PBEsol gives the band of the Si-H stretch of SiH bonded to Cl and two Si (one mode per cell) at the reacting site before the step Cl* + H* → HCl(g) (with both atoms from the first of two neighbouring top atoms that aren't dimerised (SiH-Cl and GeH-H); each site atom also has an outer H) on otherwise H-terminated Si(001)-2×1 (2.4 nm² cell) (remark: not checked against measurements) an infrared intensity per cell for polarization perpendicular to the surface of 0.0 km/mol. PBEsol predicts that the band of the Si-O stretch of OH bonded to Si (mixed with the motion of the slab's own bonds; bend of OH bonded to Si; 2 modes per cell) at the reacting site after the step O-H* + SiH2I2 → O-SiH2I* + HI on α-cristobalite SiO2(101) surface with 4.9 single silanol groups per nm² (1.6 nm² cell) (remark: not checked against measurements; the product may have lower forms) has an infrared intensity per cell for polarization perpendicular to the surface of 63 km/mol. rev-vdW-DF2 gives the band of the symmetric N-H stretch of weakly hydrogen-bonded NH2 bonded to Si (one mode per cell) at the reacting site after the step N-H* + SiMe2(NMe2)2 → N-SiMe2(NMe2)* + HNMe2 on β-Si3N4(0001) with 6.0 NH2/nm² and 6.0 NH/nm² (1.5 nm² cell) (remark: not checked against measurements; the product may have lower forms) an infrared intensity per cell for polarization perpendicular to the surface of 34 km/mol.